{"formula": "AuSbAs", "sg": "#198", "case": "at 1 GPa", "xc": "PET-OMat-S (machine-learned potential)", "volume [Å³/atom]": 23.0}
{"formula": "Fe₃Cu₂", "sg": "#166", "xc": "MACE-MPA-0 (machine-learned potential)", "remark": "not the ground state", "volume [Å³/atom]": 11.9}